First-principles data

[r2SCAN meta-GGA] Na₆Ag₆ClF₂₃ in Cm, No. 8: volume = 13.6 Å³ per atom